According to PBEsol+D3(BJ), PbCd4Se5 (space group Imm2) has a CBM effective mass of 0.64 m₀.
According to WC, SrZnGe2O6 (space group R-3, no. 148) has a CBM effective mass of 0.36 m₀.
According to DFT (PBEsol), ZnSnO2 (space group Pmmn, no. 59) has a CBM effective mass of 0.13 m₀.
According to DFT (r2SCAN), RbCrSe2O8 (space group P-3, no. 147) (constrained to the RbCrS2O8 lattice) has a CBM effective mass of 2.79 m₀.